Computed values

hexagonal Sr$_3$C$_6$F$_5$ (P$\bar{6}$m2) was studied in r2SCAN, where its smallest principal value of ħω_p equals 0.10 eV, its intermediate-to-maximum principal plasma frequency ratio equals 1, its fraction of incident solar radiation absorbed by a flat surface equals 51 %, its daylight transmittance at a film thickness of 10 nm equals 99 %, its plasmonic quality factor −ε$_1$/ε$_2$ at 633 nm equals 0.22 and its reflectivity at 633 nm equals 60 %.
hexagonal NbIn$_2$S$_2$ (P6$_3$/mmc) was studied in r2SCAN, where its smallest principal value of ħω_p equals 1.52 eV, its intermediate-to-maximum principal plasma frequency ratio equals 1, its fraction of incident solar radiation absorbed by a flat surface equals 37 %, its daylight transmittance at a film thickness of 10 nm equals 38 %, its plasmonic quality factor −ε$_1$/ε$_2$ at 633 nm equals 0.36 and its reflectivity at 633 nm equals 65 %.
triclinic C$_{17}$H$_{50}$Br (P1) (wavelength: 633, thickness: 10) was studied in r2SCAN, where its smallest principal value of ħω_p equals 0.00 eV, its intermediate-to-maximum principal plasma frequency ratio equals 0.40, its energy width ΔE of the transparent range above the lowest plasmon resonance equals 7.64 eV, its reflectivity at 633 nm equals 27 %, its plasmonic quality factor −ε$_1$/ε$_2$ at 633 nm equals 0.00 and its L* colour parameter equals 45.
Ba4Bi3TeO12 (R-3) was studied in r²SCAN+rVV10, where its smallest principal value of ħω_p equals 0.35 eV, its intermediate-to-maximum principal plasma frequency ratio equals 1, its fraction of incident solar radiation absorbed by a flat surface equals 83 %, its daylight transmittance at a film thickness of 200 nm equals 39 %, its plasmonic quality factor −ε$_1$/ε$_2$ at 555 nm equals 0.00 and its reflectivity at 555 nm equals 16 %.
Within r2SCAN, monoclinic AgRb$_3$ (P2$_1$/m) (wavelength: 633, thickness: 10) is found to have a smallest principal value of ħω_p of 2.01 eV, an intermediate-to-maximum principal plasma frequency ratio of 0.74, an energy width ΔE of the transparent range above the lowest plasmon resonance of 14.79 eV, a reflectivity at 633 nm of 48 %, a plasmonic quality factor −ε$_1$/ε$_2$ at 633 nm of 0.99 and a L* colour parameter of 71.
Within r2SCAN, In3GeO6 (Ia-3) is found to have a smallest principal value of ħω_p of 3.12 eV, an intermediate-to-maximum principal plasma frequency ratio of 1, a fraction of incident solar radiation absorbed by a flat surface of 60 %, a daylight transmittance at a film thickness of 10 nm of 96 %, a plasmonic quality factor −ε$_1$/ε$_2$ at 633 nm of 0.00 and a reflectivity at 633 nm of 2 %.
rhombohedral Th$_4$Ca$_2$P$_5$ (R$\bar{3}$m) was studied in r2SCAN, where its smallest principal value of ħω_p equals 1.40 eV, its intermediate-to-maximum principal plasma frequency ratio equals 1, its fraction of incident solar radiation absorbed by a flat surface equals 55 %, its daylight transmittance at a film thickness of 200 nm equals 1 %, its plasmonic quality factor −ε$_1$/ε$_2$ at 555 nm equals 0.00 and its reflectivity at 555 nm equals 24 %.
Within r²SCAN+rVV10, rhombohedral Ti$_4$Ge$_2$N$_7$ (R$\bar{3}$m) is found to have a smallest principal value of ħω_p of 0.28 eV, an intermediate-to-maximum principal plasma frequency ratio of 1, a fraction of incident solar radiation absorbed by a flat surface of 48 %, a daylight transmittance at a film thickness of 10 nm of 79 %, a plasmonic quality factor −ε$_1$/ε$_2$ at 633 nm of 0.00 and a reflectivity at 633 nm of 14 %.
orthorhombic YCa$_2$C$_6$ (Immm) was studied in r2SCAN, where its smallest principal value of ħω_p equals 3.41 eV, its intermediate-to-maximum principal plasma frequency ratio equals 0.76, its fraction of incident solar radiation absorbed by a flat surface equals 51 %, its daylight transmittance at a film thickness of 10 nm equals 96 %, its plasmonic quality factor −ε$_1$/ε$_2$ at 633 nm equals 0.00 and its reflectivity at 633 nm equals 27 %.
Li2PtAl3O6 (R-3m) was studied in r2SCAN, where its smallest principal value of ħω_p equals 0.01 eV, its intermediate-to-maximum principal plasma frequency ratio equals 1, its fraction of incident solar radiation absorbed by a flat surface equals 69 %, its daylight transmittance at a film thickness of 10 nm equals 84 %, its plasmonic quality factor −ε$_1$/ε$_2$ at 633 nm equals 0.00 and its reflectivity at 633 nm equals 14 %.
Ti7Si4N13 (R-3m) was studied in r2SCAN, where its smallest principal value of ħω_p equals 0.02 eV, its intermediate-to-maximum principal plasma frequency ratio equals 1, its fraction of incident solar radiation absorbed by a flat surface equals 48 %, its daylight transmittance at a film thickness of 200 nm equals 10 %, its plasmonic quality factor −ε$_1$/ε$_2$ at 555 nm equals 0.00 and its reflectivity at 555 nm equals 7 %.
Within r2SCAN, rhombohedral Sn$_2$Na$_4$P$_2$Cl$_3$ (R$\bar{3}$m) is found to have a smallest principal value of ħω_p of 0.01 eV, an intermediate-to-maximum principal plasma frequency ratio of 1, a fraction of incident solar radiation absorbed by a flat surface of 74 %, a daylight transmittance at a film thickness of 200 nm of 2 %, a plasmonic quality factor −ε$_1$/ε$_2$ at 555 nm of 0.00 and a reflectivity at 555 nm of 27 %.
Within PBEsol, tetragonal Pd$_8$SiS (P$\bar{4}$) (wavelength: 633, thickness: 10) is found to have a smallest principal value of ħω_p of 2.16 eV, an intermediate-to-maximum principal plasma frequency ratio of 1, a reflectivity at 633 nm of 59 %, a plasmonic quality factor −ε$_1$/ε$_2$ at 633 nm of 0.35, a L* colour parameter of 78 and a CIELAB a* of 2.
Within r2SCAN, orthorhombic Nb$_3$Ta$_3$SrBa$_4$CsO$_{18}$ (Pmm2) is found to have a smallest principal value of ħω_p of 3.55 eV, an intermediate-to-maximum principal plasma frequency ratio of 0.93, a fraction of incident solar radiation absorbed by a flat surface of 45 %, a daylight transmittance at a film thickness of 10 nm of 97 %, a plasmonic quality factor −ε$_1$/ε$_2$ at 633 nm of 1.60 and a reflectivity at 633 nm of 58 %.
K3C4S (P3m1) was studied in r²SCAN+rVV10, where its smallest principal value of ħω_p equals 0.00 eV, its intermediate-to-maximum principal plasma frequency ratio equals 1, its fraction of incident solar radiation absorbed by a flat surface equals 62 %, its daylight transmittance at a film thickness of 10 nm equals 97 %, its plasmonic quality factor −ε$_1$/ε$_2$ at 1064 nm equals 0.12 and its reflectivity at 1064 nm equals 73 %.
Within r2SCAN, Pd2PtAl6 (P-3m1) is found to have a smallest principal value of ħω_p of 7.41 eV, an intermediate-to-maximum principal plasma frequency ratio of 1, a fraction of incident solar radiation absorbed by a flat surface of 17 %, a daylight transmittance at a film thickness of 10 nm of 57 %, a plasmonic quality factor −ε$_1$/ε$_2$ at 532 nm of 3.60 and a reflectivity at 532 nm of 85 %.